Simulation summary

Ga6CsSb7(108) surface (P21) by r²SCAN+rVV10 => surface energy 0.63 J/m²
Ir2SrO4 (Pnma), temperature: 300 by HSE06 => lattice thermal conductivity in its best direction at 300 K by the Boltzmann equation in HSE06 57.76 W/(m K), mean lattice thermal conductivity with one isotope of each element at 300 K by the Boltzmann equation in HSE06 30.03 W/(m K), share of the heat-carrying phonons' scattering that is by four-phonon collisions at 300 K by the Boltzmann equation in HSE06 4.9 %, free path beyond which half of the heat is carried at 300 K by the Boltzmann equation in HSE06 69.9 nm, lattice thermal conductivity along a at 300 K by the Boltzmann equation in HSE06 14.07 W/(m K), lattice thermal conductivity along b at 300 K by the Boltzmann equation in HSE06 57.76 W/(m K)